Calculated properties

Q: What does r2SCAN+rVV10 give for W2AlSi3 (space group P3112)?
A: The mass density is 9.70 g/cm^3, the ΔE vs. competing phases is 9 meV/atom, the energy of cohesion is 6.12 eV/atom and the D(E_F) is 0.25 per eV per atom.

Q: What does DFT-r2SCAN give for the (010) facet of HfMoTc (space group Cmcm)?
A: The surface energy γ is 2.53 J/m^2.

Task: estimate the DFT-r2SCAN result for Mg3AlMo4N8 (space group P6_3/mmc).
Answer: E_f -0.98 eV/atom

Q: What does a fit to the RPA's screening (on r2SCAN's bands) give for Zn5Te4Se (space group P3m1)?
A: The inverse screening length μ is 1.18 Å⁻¹.